Calculated properties

crystal	space group	functional	volume [Å³ per atom]
Na2LiSn	R-3m	DFT-r2SCAN	24.2